## zinc-blende-type GaN alloyed with Li and Ti at cation fractions of 4.17% and 8.33%, respectively, zero external stress, random alloy modelled by one Ga42Ti4Li2N48 SQS
r2SCAN+rVV10 results
Q_Bader(Ga), mean: 1.65 e
Q_Bader(Li), mean: 0.87 e
Q_Bader(Ti), mean: 2.03 e
Q_Bader(N), mean: -1.65 e

## zinc-blende-type GaN alloyed with Sr and Ti at cation fractions of 25% and 25%, respectively, zero external stress, random alloy modelled by one Ga24Sr12Ti12N48 SQS
r2SCAN+rVV10 results
Q_Bader(Ga), mean: 1.58 e
Q_Bader(Ti), mean: 1.99 e
Q_Bader(Sr), mean: 1.44 e
Q_Bader(N), mean: -1.65 e

## wurtzite GaN with Li on 16.7% of the cation sites and Ta on 16.7% of the cation sites, stress-free, one quasi-random Ga32Li8Ta8N48 cell
r2SCAN+rVV10 results
Q_Bader(Ga), mean: 1.65 e
Q_Bader(Li), mean: 0.88 e
Q_Bader(Ta), mean: 2.50 e
Q_Bader(N), mean: -1.66 e

## polar Pca2₁ phase of Hf0.5Zr0.5O2 with 12.5 cat.% Ga and compensating vacancies on 3.12% of O sites, in-plane lattice fixed to the polar phase's (001) plane at 0% biaxial strain, most stable orientation of this phase, one Hf14Zr14Ga4O62 special quasirandom structure
r2SCAN+rVV10 results
Q_Bader(Ga), mean: 2.00 e
Q_Bader(Hf), mean: 2.72 e
Q_Bader(Zr), mean: 2.68 e
Q_Bader(O), mean: -1.35 e

## (Ca, Hf) co-doped layered hexagonal GaN with 8.33% Ca and 8.33% Hf on the cation sites, layers held flat, εxx = εyy = -2% referred to the wurtzite phase's (0001) plane, one SQS realization, Ga40Ca4Hf4N48
r2SCAN+rVV10 results
Q_Bader(Ga), mean: 1.66 e
Q_Bader(Ca), mean: 1.40 e
Q_Bader(Hf), mean: 2.37 e
Q_Bader(N), mean: -1.70 e

## rock salt-type GaN:Cr (4.17% of cations), zero external stress, random alloy modelled by one Ga46Cr2N48 SQS
r2SCAN+rVV10 results
Q_Bader(Ga), mean: 1.76 e
Q_Bader(Cr), mean: 1.63 e
Q_Bader(N), mean: -1.76 e

## zinc-blende-type GaN alloyed with Ca and Sn at cation fractions of 25% and 25%, respectively, zero external stress, random alloy modelled by one Ga24Ca12Sn12N48 SQS
r2SCAN+rVV10 results
Q_Bader(Ga), mean: 1.61 e
Q_Bader(Sn), mean: 1.95 e
Q_Bader(Ca), mean: 1.45 e
Q_Bader(N), mean: -1.65 e

## wurtzite-phase GaN in which phosphorus occupies 2.08% of the anion positions, unstrained Ga48PN47 supercell
r2SCAN+rVV10 results
Q_Bader(Ga), mean: 1.65 e
Q_Bader(N), mean: -1.66 e
Q_Bader(P), mean: -1.11 e